Calculated properties

Within HSE, isolated Cr adatom on an unsupported InSe monolayer is found to have a ground-state charge for electron chemical potential at midgap of 1 e, a highest stable charge state of 1 e and a lower limit of the stable charge-state range of 0.00 e.

intralayer Mn interstitial in free-standing monolayer 2H-MoTe₂ was studied in r²SCAN+rVV10, where its ground-state charge for electron chemical potential at midgap equals 0.00 e.

Within dielectric-dependent range-separated hybrid r²SCAN, Os substituting for Pd in freestanding pentagonal-structured monolayer PdSe₂ is found to have a ground-state charge for electron chemical potential at midgap of 0.00 e, a highest stable charge state of 1 e and a lower limit of the stable charge-state range of -1 e.

gallium atom replacing molybdenum in a free-standing 2H-MoSe₂ monolayer was studied in r²SCAN+rVV10, where its ground-state charge for electron chemical potential at midgap equals 0.00 e.

Within HSE, zirconium atom replacing sulfur in a free-standing 2H-MoS₂ monolayer is found to have a ground-state charge for electron chemical potential at midgap of 0.00 e, a highest stable charge state of 1 e and a lower limit of the stable charge-state range of 0.00 e.

Within dielectric-dependent range-separated hybrid r²SCAN, In adatom on a freestanding 1T-phase ZrS₂ monolayer is found to have a ground-state charge for electron chemical potential at midgap of 1 e, a highest stable charge state of 1 e and a lower limit of the stable charge-state range of -1 e.

Fe interstitial impurity inside a free-standing octahedral (1T) PtSe₂ monolayer was studied in dielectric-dependent range-separated hybrid r²SCAN, where its ground-state charge for electron chemical potential at midgap equals 0.00 e, its highest stable charge state equals 1 e and its lower limit of the stable charge-state range equals -1 e.

Within HSE, Nb atom occupying the N lattice site of a freestanding h-BN single layer is found to have a ground-state charge for electron chemical potential at midgap of 0.00 e, a highest stable charge state of 1 e and a lower limit of the stable charge-state range of -1 e.

Within r²SCAN+rVV10, isolated Pd adatom on an unsupported GaS monolayer is found to have a ground-state charge for electron chemical potential at midgap of 0.00 e.

Within HSE, Mo_In in Al₃InAs₄ [No. 215] (atomically ordered alloy, each species in equilibrium with its pure elemental phase) (remark: a hybrid suits this metal reservoir poorly; not checked against measurements) is found to have an energetically most favorable charge state, Fermi level halfway between VBM and CBM of 0.00 e and a formation energy at the VBM for charge state +1 of 1.60 eV.

an isolated Ti adatom on 2% biaxially compressed free-standing monolayer 2H-WSe₂ was studied in HSE, where its ground-state charge for electron chemical potential at midgap equals 1 e, its highest stable charge state equals 1 e and its lower limit of the stable charge-state range equals 0.00 e.

an adatom of Cl on the Se face on free-standing monolayer MoSSe (Janus 2H) was studied in rev-vdW-DF2, where its ground-state charge for electron chemical potential at midgap equals -1 e.